First-principles data

Compound; Symmetry; Case; Method; Remark; Result; measured
BaSrNb2O6; P4/mmm; -; BLYP; -; DOS(E_F) 0.256 states/eV per atom; -
C₂Li₄N₃P; Amm2, orthorhombic; +2.4% uniaxial strain along [001]; HSE06@PBE; -; theoretical direct gap E_g,dir 3.083 eV; -
CMoNb; P4/nmm, tetragonal; -; MACE-MPA-0 (machine-learned potential); -; incompressibility 281 GPa; -
Al₂LaO₆Sc; R32, rhombohedral; -; PBE; -; theoretical electronic band gap 3.76 eV; -
HfO₂; P4₂/nmc, tetragonal; -; CHGNet 0.3.0 (machine-learned potential); without LO-TO splitting; highest Γ-point phonon frequency 654 cm-1; HfO2 (monoclinic, P21/c): highest zone-centre phonon 774 cm⁻¹ (highest Raman-active mode, Raman spectroscopy)
TaW; Pm-3m; -; PET-MAD-S 1.6 (machine-learned potential); -; "VRH shear modulus G 57.65 GPa; Hill-averaged Young's modulus 156.8 GPa; energy relative to the Cmmm phase -21.85 meV atom⁻¹; Poisson's ratio (Hill) 0.360; polycrystalline longitudinal sound velocity 3.828 km s⁻¹; transverse elastic wave velocity in the polycrystal 1.791 km s⁻¹"; -
rutile CoF₂; -; on the lattice of MnF2; MACE-MPA-0 (machine-learned potential); without LO-TO splitting; highest Γ-point phonon frequency 360 cm-1; -
GaGe; F4̄3m, cubic; on the lattice of SnGe; LDA; -; "DOS within ~0.2 eV of E_F 0.698 states/eV per atom; average Fermi velocity 6.392 10⁵ m/s; VRH shear modulus G 8.85 GPa; Hill-averaged Young's modulus 23.10 GPa; elastic stiffness constant C11 25.99 GPa; elastic stiffness constant C12 16.55 GPa"; -
MoAg; Cmmm; -; PET-OMAD-S (machine-learned potential); -; ΔE_f 0.47 eV/atom; -
GeIr₄Si₃; R3, rhombohedral; -; PBE; -; volume 13.8 Å3/atom; -
O₆Pb₂TiZr; I4mm, tetragonal; +0.8% uniaxial strain along [001]; PBEsol; -; theoretical direct gap E_g,dir 2.604 eV; -
NaLaTi2O6; Pmm2; -; MACE-MPA-0 (machine-learned potential); -; ΔE_f -3.19 eV/atom; -